| compound | space group | functional | volume [Å³ per atom] |
|---|---|---|---|
| MgCdSe2 | R-3m, No. 166 | SevenNet-0 (machine-learned potential) | 22 |